Simulation summary

Q: What does PBE+D3 give for the (010) face of ordered Ge0.5Si0.5O2 (P21/c, No. 14) (10.9 Å thick film)?
A: The electron affinity (EA) is 5.54 eV.

Task: estimate the DFT-PBE result for Mg3La3Tl2Ga (P-6, No. 174).
Answer: density of states within about 0.4 eV of the Fermi energy 0.505 states/eV per atom, G_H 31.95 GPa, Hill Young's modulus E_H 78.21 GPa, highest Γ-point phonon frequency of the simulation cell 224.2 cm^-1 and mixing energy relative to MgLaTl and MgLaGa in the P-62m structure -0.697 meV atom⁻¹

Q: What does r2SCAN+rVV10 give for a Nb atom occupying a Hf lattice site (next to 2 S, 2 Se and 2 Te) in a sheet of ordered HfS0.5SeTe0.5 (25% Nb doping)?
A: The density of states within about 0.4 eV of the Fermi energy is 0.346 states/eV per atom.

Task: estimate the DFT-PBEsol result for the (001) face of HfTa2Si6 (C222, No. 21) (6.6 Å thick film).
Answer: vacuum work function 4.19 eV